Calculated properties

When the (112̄0) surface of Co₂Al₅ in No. 166 (d_slab = 4.1 Å) is calculated with DFT (PBEsol), the average nearest-neighbor distance is 2.481 Å, the film thickness (nucleus to nucleus) is 2.935 Å and the minimum interatomic distance is 2.186 Å. We ran DFT (r2SCAN) on the (100) surface of CeCu₂Si₂ in No. 139 (d_slab = 6.0 Å) and found that its average nearest-neighbor distance is 2.488 Å, its film thickness (nucleus to nucleus) is 4.229 Å and its minimum interatomic distance is 2.325 Å. When the (100) surface of Y₂Cr₂CSi₂ in No. 12 (d_slab = 12.8 Å) is calculated with DFT (r2SCAN) (remark: doubtful), the average nearest-neighbor distance is 2.245 Å, the film thickness (nucleus to nucleus) is 12.21 Å and the minimum interatomic distance is 1.895 Å. We ran DFT (r2SCAN) on the (001) surface of Ru₂Ni in No. 63 (d_slab = 8.4 Å) and found that its average nearest-neighbor distance is 2.533 Å, its film thickness (nucleus to nucleus) is 6.287 Å and its minimum interatomic distance is 2.522 Å. When a (110)-oriented film of dysprosium monosulfide (thickness ~8 Å, Y replacing the outermost Dy atoms) is calculated with DFT (PBEsol), the average nearest-neighbor distance is 2.691 Å, the separation of the outermost nuclei along the surface normal is 5.940 Å and the distance from a substituted site to the nearest host atom in the film is 2.634 Å. When the (001) surface of HfTiAuN in No. 63 (d_slab = 6.4 Å) is calculated with DFT (r2SCAN), the average nearest-neighbor distance is 2.281 Å, the film thickness (nucleus to nucleus) is 4.588 Å and the minimum interatomic distance is 2.039 Å. We ran DFT (r2SCAN) on the (100) surface of Zr₅Ru in No. 12 (d_slab = 10.2 Å) and found that its average nearest-neighbor distance is 2.834 Å, its film thickness (nucleus to nucleus) is 8.376 Å and its minimum interatomic distance is 2.690 Å. We ran DFT (r2SCAN) on the (101) surface of Nb₂MoGa₂ in No. 127 (d_slab = 9.3 Å) and found that its average nearest-neighbor distance is 2.564 Å, its film thickness (nucleus to nucleus) is 8.794 Å and its minimum interatomic distance is 2.441 Å. When the (001) surface of Rb₃Mn₂Br₇ in No. 139 (d_slab = 13.6 Å) is calculated with hybrid DFT (HSE06) (remark: not the ground state), the average nearest-neighbor distance is 2.907 Å, the film thickness (nucleus to nucleus) is 10.75 Å and the minimum interatomic distance is 2.610 Å. When the (010) surface of alpha-ruthenium tetraphosphide (d_slab = 11.6 Å) is calculated with hybrid DFT (HSE06), the average nearest-neighbor distance is 2.220 Å, the film thickness (nucleus to nucleus) is 11.20 Å and the minimum interatomic distance is 2.160 Å. When the (100) surface of LaPd₄Sn₂ in No. 136 (d_slab = 12.0 Å) is calculated with DFT (PBEsol), the average nearest-neighbor distance is 2.659 Å, the film thickness (nucleus to nucleus) is 10.16 Å and the minimum interatomic distance is 2.548 Å. We ran DFT (PBEsol) on the (112̄0) surface of Ge₂Te₃ in No. 166 (d_slab = 6.1 Å) and found that its average nearest-neighbor distance is 2.704 Å, its film thickness (nucleus to nucleus) is 4.176 Å and its minimum interatomic distance is 2.613 Å.